DFT results

orthorhombic TaWMo$_2$P$_4$ (space group #42) by PBEsol+DMFT → largest screened d-shell local moment in the paramagnetic phase 0.082 Bohr magnetons, largest instantaneous d-shell magnetic moment 1.719 Bohr magnetons, quasiparticle mass enhancement 1/Z 1.042